Computed values

DFT-HSE06 run on KS3Ta (space group R3m), under an applied pressure of 2 GPa finished: calculated E_gap = 0.90 eV
HSE06@PBE run on Zn2AsBr (space group P2), -1.6% biaxial strain in the (001) plane finished: calculated smallest direct gap = 1.216 eV
DFT-r2SCAN run on In4SSeTe2 (space group P3m1), biaxially strained by -0.75% in the (0001) plane finished: hole eff. mass (directional harmonic avg.) = 0.195 m0
DFT-PBE run on OZr3 (space group P6322) (remark: doubtful: the average over energy may be far from the value at the Fermi level itself, and can even change the other way) finished: N(E) within ~0.2 eV of EF = 0.694 states/eV per atom
PBEsol+D3(BJ) run on C (space group Fd-3m), biaxially strained by +1% in the (001) plane finished: min. optical phonon freq. at Γ (imag. as negative) = 1295 cm-1, ε∞ (isotropic average) = 5.855, direction-averaged n(0) = 2.420, double refraction (ne − no) = -0.029 [experiment: unstrained C (diamond, Fd-3m): electronic permittivity 5.5, refractive index 2.4 (optical); unstrained C (graphite, P63/mmc): size of the birefringence 0.5 (single crystal)]
RPBE run on Bi6NaY (space group P4/mmm), under an applied pressure of 4.5 GPa finished: N(E) within ~0.2 eV of EF = 0.450 states/eV per atom
PET-OMat-S (machine-learned potential) run on Si8Ti3V (space group Cm) finished: modulus of rigidity (Hill average) = 90.67 GPa, VRH-averaged elastic modulus E = 222.4 GPa
PET-MAD-S 1.6 (machine-learned potential) run on Al2As4InN8Y (space group Cm) finished: cell volume per atom = 13.6 Å3/atom